When Ru(CH2C(CH)CH2) adsorbed on Ru(0001) precovered with 11.8 O per nm² (A = 1.02 nm²) is calculated with rev-vdW-DF2, the shortest bond from adsorbate Ru to surface Ru is 2.57 Å, the shortest bond from adsorbate C to surface Ru is 2.06 Å, the longest Ru-C bond length within the adsorbate is 2.18 Å and the longest C-C bond length within the adsorbate is 1.47 Å.